Calculated properties

Within DFT-PBEsol, the MgLuAlO4 (11-20) surface (#160) (5.0 Å film) is found to have a valence band maximum below the vacuum level of 5.25 eV.
the ordered Ge0.25Si0.75 (1 0 0) surface (#59) (9.7 Å film, hydrogen-capped) was studied in DFT-r2SCAN, where its valence band maximum below the vacuum level equals 4.75 eV.
Within MS1, a sheet of PtSSe (R-3m) (4 layers) is found to have a valence band maximum below the vacuum level of 5.67 eV.
A (001)-oriented film of Ca2CdO3 (about 10 Å thick ({110} on the underlying cubic axes), with Sr for the outermost Ca) was studied in DFT-HSE06, where its valence band maximum below the vacuum level equals 3.33 eV.
Within DFT-r2SCAN, a 2D form of GaSe2 is found to have a valence band maximum below the vacuum level of 4.90 eV.
Within DFT (LDA), a 2D form of SnH2F2 (#4) (2 layers) is found to have a valence band maximum below the vacuum level of 6.21 eV.
Within DFT-r2SCAN, the In2AlAs3 (1 1 0) surface (#36) (8.2 Å film) is found to have a valence band maximum below the vacuum level of 5.52 eV.
Within DFT-PBEsol, the CdZn4Se4Te (1 0 0) surface (#119) (8.2 Å film) is found to have a valence band maximum below the vacuum level of 5.40 eV.
A 2D form of Te2SeO7 (#31) (2 layers) was studied in DFT-r2SCAN, where its valence band maximum below the vacuum level equals 8.43 eV.
Within DFT (LDA), the (0001) surface of CaO (P63/mmc) (9.5 Å film) is found to have a valence band maximum below the vacuum level of 4.80 eV.
the Sr2GdO4 (1 0 0) surface (#55) (6.1 Å film) was studied in DFT-r2SCAN, where its valence band maximum below the vacuum level equals 4.82 eV.
the Sn2Ge3C (1 0 0) surface (#44) (3.9 Å film) was studied in DFT-PBEsol, where its valence band maximum below the vacuum level equals 4.66 eV.
Within LAK, the Li2CaBr4 (1 1 0) surface (#12) (8.1 Å film) is found to have a valence band maximum below the vacuum level of 7.37 eV.
Within sX-LDA, a (001)-oriented film of RbAgS3 (about 10 Å thick (on the ordered crystal's own axes), with Te for the outermost S) is found to have a valence band maximum below the vacuum level of 5.39 eV.
the BaHfS3 (0 0 1) surface (#62) (13.8 Å film) was studied in DFT-PBEsol, where its valence band maximum below the vacuum level equals 5.77 eV.
A (110)-oriented film of Na2LiCoH6 (about 7 Å thick, with F for the outermost H) was studied in DFT-r2SCAN, where its valence band maximum below the vacuum level equals 5.88 eV.